First-principles data

| Crystal | Space group | System | Theory | Remark | Net moment [μB/atom] |
|---|---|---|---|---|---|
| ScAu2FeO4 | C2/m | +1% biaxial strain in the (001) plane | DFT-r2SCAN | - | 0.00 |
| Cu2FeSSe2 | P3m1 | +2% uniaxial strain along [11-20] | AM05 | - | 0.30 |
| MoReS4 | P-6m2 | - | DFT-PBE | - | 0.08 |
| Mn3Co3Pt2 | P4mm | -1% biaxial strain in the (001) plane | DFT (LDA) | not the ground state | 1.97 |
| Tl2Ni2Si2O7 | Ama2 | - | DFT-r2SCAN | - | 0.31 |
| Cs3CuF5 | P4/mbm | - | DFT-r2SCAN | - | 0.11 |
| MnRuNiGe | F-43m | on the lattice of MnCoNiGe | DFT-PBEsol | - | 1.01 |
| GeTi2VO8 | Cmm2 | on the lattice of HfTi2VO8 | DFT-PBE | - | 0.08 |